Simulation summary

[r2SCAN] trigonal C2 Hf3 In2 Zr1 (P3m1): E_form = -0.85 eV per atom